Compound, Space group, Case, Functional, Remark, Result
Sc16W7O46, C2/m, -, r2SCAN+U, the magnetic order is undecided, net moment 0.0 μB per atom
SbB4As3O16, "P-4, #81", -, r2SCAN, -, volume 12 Å³ per atom
LiB6C, "Amm2, #38", -, r2SCAN, -, bulk modulus 194 GPa
TlBi15O8F32, "P1, #1", -, HSE06, -, theoretical band gap 4.0 eV
Li2In2W3TeO16, P2, -, r2SCAN, -, density 7.04 g/cm³; energy above competing phases 3 meV/atom; cohesive energy 5.38 eV/atom
BiAsTe3, "P21/m, #11", -, r2SCAN+rVV10, -, theoretical band gap 0.7 eV
LaCuMgS3, Cmcm, -, r2SCAN, -, energy of formation -1.7 eV per atom
Ti8N5, "P-4m2, #115", (001) face, r2SCAN, -, surface energy 1.8 J/m²
MnNiGa2, "C2/m, #12", -, r2SCAN, -, density 8.10 g/cm³; energy above competing phases 88 meV/atom; cohesive energy 3.65 eV/atom; states at Fermi level 0.40 per eV per atom
Na2Cd3SnO6, "C2/m, #12", -, r2SCAN, -, density 6.63 g/cm³; energy above competing phases 30 meV/atom; cohesive energy 3.68 eV/atom
NaInGeSe4, I222, -, r2SCAN+rVV10, -, energy of formation -0.7 eV per atom
Zr3ZnC, "Cmcm, #63", -, r2SCAN, -, energy of formation -0.6 eV per atom
Co2Ni, "P-3m1, #164", (0001) face, r2SCAN, -, adsorption energy of whole H2S in r2SCAN -0.49 eV
Ra4Nb6O13, "I4mm, #107", -, r2SCAN, -, shear modulus 82 GPa; Young's modulus 209 GPa
SrCaCoAlO5, P212121, -, r2SCAN, -, net moment 0.0 μB per atom
η-Mo3Ni3C, -, -, r2SCAN, -, volume 12 Å³ per atom
ordered YGa0.5Al0.5S3, "R3m, #160", -, HSE06+D3, -, volume 22 Å³ per atom
In5Zr5Nb4N6, "P3m1, #156", -, r2SCAN, -, density 7.91 g/cm³; energy above competing phases 102 meV/atom; cohesive energy 5.83 eV/atom; states at Fermi level 0.33 per eV per atom
Be12Hf13Te12, Pmmn, -, r2SCAN+rVV10, -, density 8.69 g/cm³; energy above competing phases 52 meV/atom; cohesive energy 5.02 eV/atom; states at Fermi level 0.29 per eV per atom
PbZn8Be8Ge15N32, "P-4, #81", (101) face, r2SCAN, may be polar, surface energy 2.0 J/m²
Y9Bi5O5, "P4/n, #85", -, r2SCAN+rVV10, -, volume 23 Å³ per atom
Mg6Nb21C26, "Fm-3m, #225", -, LDA, -, volume 11 Å³ per atom
NbMnSi, "Pnma, #62", -, r2SCAN, -, mean energy of a set of vacancies 2.57 eV
ordered MgTe0.25S0.75, "Pmn21, #31", -, r2SCAN, -, bulk modulus 53 GPa